Computed values

| Crystal | Case | Theory | Remark | Result |
|---|---|---|---|---|
| substitutional S on the Mo sublattice at the (211) twin boundary in C11b MoSi2 | one segregated atom for every 0.85 nm² of boundary | RPBE | not checked against measurements | Rice-Wang change in the work of separation per solute atom (negative if embrittling) (solute at its most stable site on either fracture surface) -3.07 eV |
| substitutional Cl on the Ru site at the RuAl(110)/Ti(0001) coincidence interface | solute coverage 1 atom per 1.26 nm², 10:18 coincidence cell, 5.3° rotation, Ti strained -2.2% and -4.2% | r²SCAN | this method missed its lab check; an idealized interface, with no sites tried inside the Ti; a lower structure may exist; a lower, rearranged form isn't counted; the conductor would break within itself first | Rice-Wang change in the work of separation per solute atom (negative if embrittling) (solute on the RuAl fracture surface) -3.41 eV; change in the work of separation per area (solute on the RuAl fracture surface) -0.43 J/m² |
| RhAl (CsCl prototype), Σ5 (310)[001] symmetric tilt grain boundary, interstitial H | one segregated atom for every 0.84 nm² of boundary | r²SCAN | not checked against measurements | Rice-Wang change in the work of separation per solute atom (negative if embrittling) (solute left where the cleavage finds it) -0.29 eV; change in the work of separation per area (solute left where the cleavage finds it) -0.06 J/m²; free-surface segregation energy from an interstitial site in bulk RhAl (negative if bound) (solute left where the cleavage finds it) -1.76 eV |
| nitrogen at the coincidence-lattice interface between the (001) faces of W and TiN | solute coverage 1 atom per 0.80 nm², 8:9 coincidence cell, 45° rotation, TiN strained -0.2% and -0.2% | r²SCAN | this method missed its lab check; an idealized interface, with no sites tried inside the TiN | Rice-Wang change in the work of separation per solute atom (negative if embrittling) (solute on the TiN fracture surface) 3.05 eV; change in the work of separation per area (solute on the TiN fracture surface) 0.61 J/m² |
| interfacial N in the Ru(0001)/two-layer graphene coincidence supercell | area per solute 0.82 nm², commensurate at 13:16 surface cells, twist angle of 13.9°, in-plane strains of -1% and -1% in the graphene | RPBE+D4 | the same calculation in r2SCAN missed its lab check; an idealized interface, with no sites tried inside the graphene | Rice-Wang change in the work of separation per solute atom (negative if embrittling) (solute on the Ru fracture surface) -0.96 eV |
| Ti at the Σ9 (111)/(-1-15) asymmetric [1-10] tilt boundary of an fcc Cu bicrystal | one segregated atom for every 1.00 nm² of boundary | PBEsol | only its sign in r2SCAN was checked against measurements | Rice-Wang change in the work of separation per solute atom (negative if embrittling) (solute at its most stable site on either fracture surface) 0.17 eV |
| O at the (10-11)[1-210] symmetric tilt grain boundary in hcp Ru | one solute atom per 0.66 nm² | RPBE | only its sign in r2SCAN was checked against measurements | Rice-Wang change in the work of separation per solute atom (negative if embrittling) (solute left where the cleavage finds it) -3.23 eV |
| Al at the Ru(0001)/Ta-terminated WC-type TaN(0001) coincidence interface | solute coverage 1 atom per 1.01 nm², 16:13 coincidence cell, 13.9° rotation, TaN strained 2.2% and 2.2% | PBEsol | the same calculation in r2SCAN missed its lab check; an idealized interface, with no sites tried inside the TaN; the conductor would break within itself first | Rice-Wang change in the work of separation per solute atom (negative if embrittling) (solute on the Ru fracture surface) -0.85 eV |